* 4H-SiC (space group P63mc), oxygen at an interstitial site neighboring beryllium replacing silicon (O_i–Be_Si), 4H polytype, charge -1, spin 1/2, on the quasi-cubic site of Si, about Cs symmetry, nucleus: C with 4 Si at 1.86 to 1.90 Å, 2.83 Å from the atom with the most spin, mean of 2 alike: r2SCAN on HSE06 geometries (remark: in a test radical the isotropic part was over 25% off the all-electron value) ¹³C isotropic hyperfine parameter a_iso 19.3 MHz, dipolar ¹³C hyperfine coupling constant T (A∥ = a_iso + 2T) 3.07 MHz
* diamond (C), beryllium on a lattice site neighboring beryllium on a lattice site (BeC–BeC), charge 0, spin 1, about C3v symmetry, nucleus: C with 4 C at 1.51 to 1.55 Å, 1.51 Å from the atom with the most spin, mean of 3 alike: HSE06 ¹³C isotropic hyperfine parameter a_iso -5.73 MHz, dipolar ¹³C hyperfine coupling constant T (A∥ = a_iso + 2T) 0.73 MHz, spin-up minus spin-down electron count in the atom's Voronoi cell 0.000 electrons, PAW-sphere s spin population of the atom -0.002 electrons, p contribution to the site's PAW-sphere spin magnetisation -0.003 electrons